At the optB88-vdW//rev-vdW-DF2 level, the reaction 13 ZrSi2(s) + Zr(CH3)2Cp2(g) → 14 ZrSi(s) + 12 SiC(s) + 8 H2(g) (remark: this method missed its lab check, putting depositions too far uphill) shows a ΔE_el for the reaction of -6.67 eV, a reaction free energy at 200 °C with each gas at 1 bar of -11.03 eV, a reaction free energy at 300 °C with each gas at 1 bar of -11.61 eV and a reaction free energy at 400 °C with each gas at 1 bar of -12.19 eV.
At the rev-vdW-DF2 level, the band of the scissor of BH2 bonded to Ge (one mode per cell) at the reacting site after the step BH3(g) → BH2* + H* (at two bonded surface atoms (bare Ge and bare Ge)) on otherwise H-covered Si(110) (1.3 nm² cell) (remark: not checked against measurements; the product may have lower forms) shows an absolute IR intensity A per cell (E-field perpendicular to the surface) of 15 km/mol.